First-principles data

formula & case & method & remark & result \\
\hline
stibnite antimony(III) sulfide & zinc in an interstitial position & DD-RSH-CAM & - & closest zinc–sulfur distance, charge state +2 2.33 Å; closest zinc–sulfur distance, charge state 0 2.31 Å \\
a-In-Zn-O (cation ratio In:Zn = 5:1) & O atom (bonded to 2 In and 1 Zn; 3.80 Å from the defect) at interstitial H (charge -1; as a hydroxyl; nearest metals Zn at 2.3 Å, Zn at 2.6 Å, In at 2.7 Å, In at 2.7 Å and In at 3.0 Å) & DFT-r2SCAN & such values missed their lab check; a learned potential made the glass; it may ionize in a larger cell; metals trap two of the electrons, and in HSE06 such forms are almost never as stable as charge +1; includes a lasting rearrangement of the glass & ¹⁷O C_Q 3.32 MHz; electric field gradient asymmetry parameter 0.56 \\
aqueous TaO(OH)2-OTaO(OH)2 + OH⁻ reaction (Ta–O cleavage, Ta2O5 cluster model) & microsolvated by 2 additional H2O, c(etchant) = 1 mol/L, bond hydrolysis & LC-ωPBE-D3(BJ)/SMD//B3LYP-D4 & this method missed its lab check; in ωB97M-V/SMD it lies below a neighboring minimum, so is no barrier from that side; includes the metal's uptake of water; the metal may hold too few waters; forms with a further bridge, which can be much lower, were left out & Gibbs free energy of the TS relative to separated reactants, Ta-O cleavage with H transfer, at 25 °C -72.5 kJ mol⁻¹ \\
cobalt replacing nickel at a Σ5 (210)[001] symmetrical tilt boundary in CsCl-structured NiAl & solute coverage of 1.36 nm⁻² & DFT-r2SCAN & not checked against measurements; the solute's site lies off the boundary plane & lowest segregation energy relative to the same kind of site in bulk NiAl (negative if bound) 0.02 eV \\